crystal	case	functional	remark	E$_{B}$ (bound if positive) relative to 2 separate interstitial F atoms at 4.2 Å in a-Al$_{2}$O$_{3}$, for E$_{F}$ = E$_{VBM}$(a-InGaZnO$_{4}$) [eV]	E$_{B}$ (bound if positive) relative to 2 separate interstitial F atoms at 4.2 Å in a-Al$_{2}$O$_{3}$, for E$_{F}$ = E$_{midgap}$(a-InGaZnO$_{4}$) [eV]	binding energy (positive if bound) relative to 2 separate atoms of interstitial F 4.2 Å into the amorphous Al$_{2}$O$_{3}$, Fermi level at the CBM of amorphous InGaZnO$_{4}$ [eV]
an O vacancy with added 2 F near the interface of amorphous Al2O3 on amorphous InGaZnO4	5.1 Å into the amorphous Al2O3 from interface 2	r2SCAN	one site in one model; includes a wider rearrangement of the stack; a lower structure may be missing; not checked against measurements	0.59	0.59	0.59